Simulation summary

| Compound | Space group | Method | Result |
|---|---|---|---|
| BaMgCu | P-62m | r²SCAN | absorption cross section per unit volume of a small sphere in water from 400 to 700 nm 32 μm²/μm³; absorption cross section per unit volume of a small sphere in water from 700 to 1350 nm 6.2 μm²/μm³ |
| RbOsNbO6 | Cm | r²SCAN | electron band mass 11.00 m_0 |
| La4PTe3 | Cmmm | r²SCAN+rVV10 | absorption cross section per unit volume of a small sphere in water from 400 to 700 nm 10 μm²/μm³; absorption cross section per unit volume of a small sphere in water from 700 to 1350 nm 21 μm²/μm³ |
| C3H3NOS2 | P21/c | r²SCAN+rVV10 | hole effective mass m_h* at 19° from the (100) normal 3.5 m_0; hole effective mass along [010] 6.3 m_0; valence-band hole effective mass at an angle of 19° to c 9.6 m_0 |